First-principles data

With HSE06 ΔSCF, we obtain for a Hf atom (bonded to 7 O at 2.04 to 2.48 Å; 4.6 Å from the defect's centre; 1.2 Å into the monoclinic HfO2 from the interface) at interstitial H (charge +1; 0.6 Å into the amorphous SiO2 from the interface) in a stack of m-HfO2(001) on a-SiO2 (remark: atoms' shifts narrowly missed their lab check; one small model of the interface; the frozen core made Hf's shifts 21% too large in test molecules) a Hf 4f core-level shift (CLS) referenced to the same atom in the defect-free cell of 0.31 eV.
With HSE06 ΔSCF, we obtain for a Hf atom (bonded to 1 H at 1.91 Å and 6 O at 2.04 to 2.19 Å; bonded to the added H; 3.3 Å into the amorphous HfO2 from the interface) at interstitial H (charge -1; 3.5 Å into the amorphous HfO2 from the interface) in a stack of amorphous Al2O3 capped with amorphous HfO2 (remark: atoms' shifts narrowly missed their lab check; one small model of the interface; includes a wider rearrangement of the stack; the frozen core made Hf's shifts 21% too large in test molecules) a Hf 4f core-level shift (CLS) referenced to the same atom in the defect-free cell of -0.57 eV.
With PBEsol ΔSCF on r2SCAN geometries, we obtain for a Hf atom (bonded to 4 O at 2.04 to 2.17 Å, 1 C at 2.07 Å and 1 N at 2.32 Å; bonded to the added C; 2.3 Å into the monoclinic HfO2(010) from the electrode's outer plane) at interstitial C (2.1 Å into the monoclinic HfO2(010) from the electrode's outer plane) in a stack of monoclinic HfO2(010) sandwiched between TiN(001) electrodes (remark: atoms' shifts narrowly missed their lab check; one small model of the interface; the stack has a lower, rebuilt form; includes a wider rearrangement of the stack; atoms move off their sites; without the defect, a final state screened by an electron from the metal, up to 1 eV under the poorly screened one; the frozen core made Hf's shifts 21% too large in test molecules) a Hf 4f core-level shift (CLS) referenced to the same atom in the defect-free cell of -0.39 eV, a Hf 4f chemical shift due to initial-state effects, relative to the same atom in the defect-free system of -0.65 eV and a ΔEB^final(Hf 4f), screening term only, vs. the same atom without the defect of 0.26 eV.
Calculations on a Hf atom (bonded to 6 O at 2.06 to 2.30 Å; 2.1 Å from the defect's centre; 4.0 Å into the orthorhombic Hf0.5Zr0.5O2 from the interface) at an O vacancy (charge -2; 4.5 Å into the orthorhombic Hf0.5Zr0.5O2 from the interface) in a stack of orthorhombic Hf0.5Zr0.5O2(100) slab supported on non-crystalline SiO2 with r2SCAN ΔSCF on HSE06 geometries (remark: atoms' shifts narrowly missed their lab check; one small model of the interface; the alloy is an ordered stand-in; the frozen core made Hf's shifts 21% too large in test molecules) yield a Hf 4f core-level shift (CLS) referenced to the same atom in the defect-free cell of -1.02 eV.
Calculations on a Hf atom (bonded to 5 O at 1.89 to 2.20 Å; 2.8 Å into the amorphous HfO2 from the SiO2/HfO2 interface nearest the channel's lower face) in a stack of HfO2/SiO2 on Si0.5Ge0.5(001) strained to Si with r2SCAN ΔSCF on HSE06 geometries (remark: atoms' shifts narrowly missed their lab check; one small model of the interface; the alloy is an ordered stand-in; a final state kept from drawing electrons into an empty level; the frozen core made Hf's shifts 21% too large in test molecules) yield a Hf 4f core-level shift with respect to the mean binding energy in the a-HfO2 interior of -0.08 eV.
Calculations on a Hf atom (bonded to 5 O at 1.94 to 2.41 Å and 1 F at 1.99 Å; bonded to the added F; 0.6 Å into the amorphous HfO2 from the interface) at an O vacancy with added F (charge +1; 1.1 Å into the amorphous InGa3Zn2O8 from the interface) in a stack of amorphous InGa3Zn2O8 capped with amorphous HfO2 with HSE06 ΔSCF (remark: atoms' shifts narrowly missed their lab check; one small model of the interface; includes a wider rearrangement of the stack; the frozen core made Hf's shifts 21% too large in test molecules) yield a hafnium 4f binding energy minus its average over the interior of the amorphous HfO2 lacking the defect of 0.34 eV.
With HSE06 ΔSCF, we obtain for a Hf atom (bonded to 6 O at 1.97 to 2.41 Å; 4.3 Å from the defect's centre; 0.7 Å into the amorphous SiO2 from the SiO2/Hf0.5Zr0.5O2 interface nearest the channel's lower face) at interstitial H (charge +1; 2.8 Å into the amorphous SiO2 from the SiO2/Hf0.5Zr0.5O2 interface nearest the channel's lower face) in a stack of Hf0.5Zr0.5O2/SiO2 on Si(001) (remark: atoms' shifts narrowly missed their lab check; one small model of the interface; without the defect, a final state kept from drawing electrons into an empty level; a final state kept from drawing electrons into an empty level; the frozen core made Hf's shifts 21% too large in test molecules) a Hf 4f core-level shift (CLS) referenced to the same atom in the defect-free cell of 0.38 eV.
Calculations on a Hf atom (bonded to 7 O at 1.95 to 2.48 Å; 2.5 Å from the defect's centre; 4.7 Å into the amorphous HfO2 from the SiO2/HfO2 interface nearest the channel's upper face) at an O vacancy (charge +2; 4.5 Å into the amorphous HfO2 from the SiO2/HfO2 interface nearest the channel's upper face) in a stack of HfO2/SiO2 on Si(001) with HSE06 ΔSCF (remark: atoms' shifts narrowly missed their lab check; one small model of the interface; includes a wider rearrangement of the stack; a final state kept from drawing electrons into an empty level; the frozen core made Hf's shifts 21% too large in test molecules) yield a hafnium 4f binding energy minus its average over the interior of the amorphous HfO2 lacking the defect of 0.01 eV.